revPBE gives InAuSb2 (P-4m2) a DOS within ~0.2 eV of EF of 0.535 states/eV per atom and a ⟨vF⟩ of 6.308 10⁵ m/s.

r²SCAN+rVV10 predicts that PtCuGa intermetallic (F-43m) (cell parameters taken from PtCuAl) has a DOS within ~0.2 eV of EF of 0.392 states/eV per atom and a ⟨vF⟩ of 9.652 10⁵ m/s.

PBE predicts that titanium nitride (cell parameters taken from HfN) has a DOS within ~0.2 eV of EF of 0.549 states/eV per atom and a ⟨vF⟩ of 5.750 10⁵ m/s.

WC predicts that cubic Laves phase LuAl2 (Fd-3m) (remark: doubtful) has a DOS within ~0.2 eV of EF of 0.626 states/eV per atom.